DFT results

PET-OMat-S (machine-learned potential) predicts that Ti2MnIr2NiAl2 in P-4m2 has a volume per atom of 13.6 Å^3/atom.
PBEsol gives BaMgBiF in P4/nmm an E_f of -1.88 eV per atom.
r²SCAN+rVV10 predicts that Sc4PtNi2Sn in R-3m has an E_f of -0.72 eV per atom.
LDA gives Cd2SnS3 in Immm (remark: doubtful: it includes the strain energy of another functional's geometry) an E_f of -0.55 eV per atom.